DFT results

[r2SCAN+rVV10] amorphous SiO2 surface with an OH density of 4.1 nm⁻², reaction [C4H10O3P]* + Ru(chd)(CO)3 → [C4H10O3P]Ru(chd)(CO)2* + CO (Ru(chd)(CO)3 = tricarbonyl(1,3-cyclohexadiene)ruthenium) at a full inhibitor layer of butylphosphonic acid (bound by BuPO3H2 + OH* → PC4H10O3* + H2O; 3.4 per nm²), cell footprint 1.45 nm² (remark: not checked against measurements; from a constrained structure, not a true saddle; one patch of a glass that a learned potential made; the slab has a lower form): TS energy relative to separated reactants = 1.04 eV, ΔE‡ (from the adsorbed state) = 1.80 eV